Computed values

formula  space group  case  method  remark  WF [eV]
Ti2GaC  R-3m  (11-20) surface, 4.6 Å film  r²SCAN+SOC  -  3.68
BaCa2Mg2In2  R-3m  (11-20) surface, 10.2 Å film  GGA-PBEsol  -  3.30
NiPt  -  thin film exposing the (001) face, t ≈ 8 Å, outermost Ni atoms replaced with Ru  r²SCAN  doubtful  5.37
molybdenum digermanide  P6_222  (0001) facet, 13.5 Å slab  HSE  -  4.08
LaCo2Ga5  Immm  (100) facet, 6.0 Å slab  GGA-PBEsol  -  4.07
Ba2Cu3O5  Immm  (010) facet, 3.9 Å slab  r²SCAN  doubtful  2.45
LaYIrGa  Amm2  (010) facet, 4.2 Å slab  HSE  -  2.17
MoCoNi2  Cmcm  (001) facet, 8.3 Å slab  GGA-PBEsol  -  5.21
Mg6Ga2N  Fm-3m  (111) facet, 14.9 Å slab  r²SCAN  -  3.95
Ba2Cu2BiS5  C2/m  (010) facet, 6.0 Å slab  r²SCAN  -  4.15
LiTl  Pm-3m  (110) surface, 7.2 Å film  GGA-PBEsol  doubtful  3.77
AgBiSTe  P4/nmm  (100) surface, 7.0 Å film  r²SCAN+SOC  -  5.01
Nb3Ir4Zn  P4/mmm  (110) surface, 8.1 Å film  GGA-PBEsol  -  4.67
Pd7ZnSb2As2  I4/mmm  (100) facet, 8.0 Å slab  r²SCAN  -  4.55
Ta2Ru  I4/mmm  (001) facet, 4.8 Å slab  HSE  -  3.68
Ti2RuAu  P4/mmm  (110) facet, 6.4 Å slab  r²SCAN  -  4.32